HSE06 on r2SCAN geometries run on amorphous InZnO_x (In/Zn = 1/3), In atom (bonded to 5 O at 2.11 to 2.22 Å), pristine, quenched model 1 (remark: such values missed their lab check, which had only other elements; a learned potential made the glass) finished: ¹¹⁵In C_Q = 245 MHz
scalar-relativistic LDA run on isolated neutral S–Bi atom pair, head-on impact, CM-frame energies, lowest electronic state obtained (remark: not checked against measurements; lacks spin-orbit coupling, which matters here) finished: r_min(E = 1 eV) = 1.785 angstrom, r_min(E = 3 eV) = 1.728 angstrom, r_min(E = 10 eV) = 1.595 angstrom, r_min(E = 30 eV) = 1.396 angstrom, r_min(E = 100 eV) = 1.115 angstrom
CCSD(T)//ωB97X-D3(BJ) run on gas-phase dissociation InMe2(nPr) → InMe2 + nPr (remark: not checked against measurements) finished: ΔE_diss(0 K) = 2.58 eV
DFT-r2SCAN run on tetragonal HfO2 (P42/nmc) with cation sites 6.25% occupied by Sc and O sites 1.56% vacant for compensation and 1.56% vacant uncompensated, zero external stress, random alloy modelled by one Hf30Sc2O62 SQS (remark: not checked against measurements; the tetragonal cell is distorted, and is tetragonal only on average) finished: tr(ε_∞)/3 = 4.83
r2SCAN on r2SCAN+rVV10 geometries run on α-cristobalite SiO2 (101) with silanol number α_OH = 4.9 nm⁻² (single silanols), N atom (in C12H34N4Zr; bonded to 2 C and Zr; one of 2 alike) of reacted Zr(NEtMe)4 (turned into C12H34N4Zr (with H2 from the slab, on O)), surface concentration Γ = 0.61 nm⁻² (remark: other products may be lower) finished: ground-state Bader charge of N = -1.31 e, Bader charge on N in the core-hole state, including the charge of the hole = -1.21 e, adsorbate's uptake of Bader electrons in response to core ionisation (overstates the charge transfer) = 0.11, range (max − min) of N 1s shifts over like atoms in the initial-state approximation = 0.14 eV
r2SCAN ΔSCF run on InGaZnO4 (P2/m), Ti on Ga's site, Ga and Zn ordered in rows, charge +1, atom: Ga with 4 O at 1.87 to 1.88 Å, 3.2 Å from the defect (remark: such values missed their lab check, which had only other elements) finished: Ga 2p XPS chemical shift relative to the defect-free host = 0.50 eV, Ga 2p initial-state CLS vs. defect-free bulk = 0.52 eV, final-state contribution to the Ga 2p core-level shift relative to the perfect crystal = -0.02 eV
ωB97X-D3(BJ) run on gaseous BiH⁺, doublet, cation of: bismuth monohydride finished: Bi Hirshfeld charge = 1.00 e, H Hirshfeld charge = 0.00 e, Hirshfeld ρ_s(Bi) = 0.99, Hirshfeld ρ_s(H) = 0.01
PBE0-D3(BJ) on r2SCAN+rVV10 geometries run on amorphous HfO2, reaction Hf-O + HF → Hf-F + H-O of one molecule with one Hf-O bond, mean over 3 typical bonds (remark: the same calculation in r2SCAN+rVV10 missed its lab check on reaction energies; a learned potential made the glass; the search is unsure in glasses with a metal; many such bonds gave no path; at some sites the attacked bond doesn't fully break) finished: product-state energy with the free molecule plus empty glass as the zero of energy (negative = more stable) = -0.11 eV
r2SCAN+rVV10 run on sphalerite-structure AlN:(Mg,Hf) with 4.17 at.% Mg and 4.17 at.% Hf relative to all cations, zero external stress, random alloy modelled by one Al44Mg2Hf2N48 SQS (remark: not checked against measurements) finished: energy above the wurtzite phase = 65.9 meV per formula unit
DFT-PBEsol run on B1 tantalum carbide, B_C center (remark: not checked against measurements) finished: relaxation volume ΔV_rel = 1.7 Å3, biaxial strain coefficient of the formation energy, (001) plane, tensile strain positive = -62 meV/%, formation energy change per unit tensile strain under [100] uniaxial stress = -27 meV/%
transition-state theory on HSE06-D3(BJ)//r2SCAN+rVV10 run on a-Si3N4 surface at coverages of 4.3 nm⁻² for F and 4.3 nm⁻² for NH, reaction N-H* + HfCl4 → N-HfCl3* + HCl, 1.16 nm² slab cell, gas phase at 10 Pa (remark: not checked against measurements; its edge-sharing tetrahedra may be unusually reactive; one patch of a glass that a learned potential made; the slab has a lower form; with estimated vibrations) finished: E_a,des of the gaseous product at 250 °C (Arrhenius) = 0.34 eV, base-10 logarithm of the product desorption rate constant in s⁻¹ at 250 °C = 11.5
r2SCAN ΔSCF run on c-indium oxide, O_i–O_i, charge 0, atom: O with 1 O at 1.49 Å and 3 In at 2.13 to 2.22 Å, bonded to the defect's own O (remark: such values missed their lab check) finished: O 1s XPS chemical shift relative to the defect-free host = 2.16 eV, O 1s initial-state CLS vs. defect-free bulk = 1.78 eV, final-state contribution to the O 1s core-level shift relative to the perfect crystal = 0.38 eV